DFT results

A Pt_Pd center in La2Ir3PdAl4 [No. 115] (site fraction 1/4) was studied in DFT (r2SCAN), where its a equals 4.260 Å, its c-axis lattice parameter equals 10.47 Å, its ⟨d_NN⟩ (dopant site, 4-fold coordination) equals 2.483 Å and its ΔV/V (per-atom volumes) equals -0.087 %. Within DFT (r2SCAN), BaPtAuBiSb [No. 11] is found to have an a of 4.962 Å, a unit cell dimension b of 4.885 Å, a c-axis lattice parameter of 10.92 Å, a volumetric mass density of 10.80 g/cm^3, a mean NN distance of 2.904 Å and an interaxial angle β in the conventional cell of 91.68 degrees. A Li_Mg center (site 1 of 2) in Mg2MoInO6 [No. 146] (site fraction 1/8) was studied in DFT (r2SCAN), where its a equals 5.224 Å, its c-axis lattice parameter equals 14.05 Å, its ⟨d_NN⟩ (dopant site, 6-fold coordination) equals 2.250 Å and its ΔV/V (per-atom volumes) equals -0.117 %. Nb2PdS4 [No. 2] was studied in DFT (r2SCAN), where its a equals 3.408 Å, its unit cell dimension b equals 6.151 Å, its c-axis lattice parameter equals 6.705 Å, its volumetric mass density equals 5.631 g/cm^3, its mean NN distance equals 2.460 Å and its mean bond length at the Pd site for 6-fold coordination equals 2.560 Å.